Calculated properties

[PBEsol+DMFT] Pd-Cu-Ga compound PdCuGa2 [No. 225]: largest lasting moment of a d shell in the paramagnet = 0.004 μB, largest instantaneous moment of a d shell = 0.716 μB, mass enhancement of the quasiparticles = 1.005
[PBEsol+DMFT] tantalum vanadium nitride Ta5VN6 [No. 174]: largest lasting moment of a d shell in the paramagnet = 0.119 μB, largest instantaneous moment of a d shell = 1.691 μB, mass enhancement of the quasiparticles = 1.157